DFT results

rearranged form of fluorinated α-Al2O3(1-102), with terminal F and bridging F, after replacing 4.9 O per nm² by 2 F each, reaction O(surface) + F2(g) → 2 F(surface) + 1/2 O2(g), 1.22 nm² surface cell; rev-vdW-DF2//r2SCAN+rVV10 (remark: not checked against measurements; a rebuilt layer, which a real surface needn't reach); integral reaction energy at this coverage, averaged from zero coverage -4.50 eV